CaPdO₃ [Cmcm]
functional: r2SCAN + spin-orbit coupling
SOC-induced valence-band spin splitting: 0.00 meV
spin-splitting coefficient αVB: 0.00 eV Å
SOC-induced conduction-band spin splitting: 0.00 meV
spin-splitting coefficient αCB: 0.00 eV Å

CsRbY2Se4 [P-6m2]
functional: r2SCAN + spin-orbit coupling
SOC-induced valence-band spin splitting: 0.00 meV
SOC-induced conduction-band spin splitting: 0.00 meV

C₂₀H₁₂B₂Br₂ [P2₁/c]
functional: r2SCAN + spin-orbit coupling
SOC-induced valence-band spin splitting: 0.00 meV
spin-splitting coefficient αVB: 0.00 eV Å
SOC-induced conduction-band spin splitting: 0.00 meV
spin-splitting coefficient αCB: 0.00 eV Å

Cs₂NaBP₂ [C2/m]
functional: r2SCAN + spin-orbit coupling
SOC-induced valence-band spin splitting: 0.00 meV
spin-splitting coefficient αVB: 0.00 eV Å
SOC-induced conduction-band spin splitting: 0.00 meV
spin-splitting coefficient αCB: 0.00 eV Å